DFT results

We ran DFT-PBEsol on nitrogen incorporated on the carbon sublattice in Mg2Sc6C in Fm-3m (substituted fraction x = 1/4) and found that its ΔE_sub is -2.4 eV.